According to r²SCAN, the neutral V_{In} defect in rhombohedral InGaAl2O6 (R3) (40-atom cell) has a total spin moment ms of the cell of 3 Bohr magnetons and a maximum local spin moment of 0.526 Bohr magnetons.
At the BLYP level, a (1 0 0) slab of orthorhombic WIrO4 (Cmmm) (6.6 Å film) (remark: doubtful: it includes the strain energy of another functional's geometry) shows a surface formation energy of 1.23 J/m².
According to SevenNet-0 (machine-learned potential), a sheet of ZrTiTe2Se2 has a mixing energy relative to isostructural ZrTiSe4 and ZrTiTe4 sheets of -1.025 meV/atom.
At the HSE level, a (0 1 0) slab of orthorhombic Sc3InAlN5 (Imm2) (6.7 Å film) shows a valence band maximum below the vacuum level of 4.52 eV.
At the GGA-PBE level, a (11-20) slab of trigonal CdHgSeTe (P3m1) (6.8 Å film) shows a valence band maximum below the vacuum level of 5.44 eV.
At the GGA-PBE level, a neutral Se vacancy (site 4 of 4) in WMo2TiSe8 (P-6m2) (36-atom cell) shows a density of states N(E) averaged over approximately EF ± 0.4 eV of 0.192 states/eV per atom.
According to GGA-PBEsol, tetragonal Ag2CuAl9 (P4/mmm) (remark: doubtful) has a density of states N(E) averaged over approximately EF ± 0.4 eV of 0.381 states/eV per atom.
According to HSEsol, trigonal Ga2AsSb (P3m1) has a theoretical band gap Eg of 0.00 eV. In the lab, GaAs0.5Sb0.5 (alloy, F-43m) shows a band gap of 0.81 eV.